Simulation summary

## 4H-SiC (space group P63mc), scandium–carbon defect pair (Sc_{Si}–C_{i}), at the k site of Si, total magnetic moment 0 μ_B for q = +3 and 1 μ_B for q = +2
HISS + one-dimensional multiphonon theory with HSE06 coupling results
remark: the same atoms are lower as another defect; one charge is never the lowest (negative U); an unsure charge correction; the repulsion is overstated; such values missed their lab check badly, and real capture can be far faster
hole trapping cross-section at room temperature, direct multiphonon mechanism, trap charge +2 before capture: 2.7e-20 cm²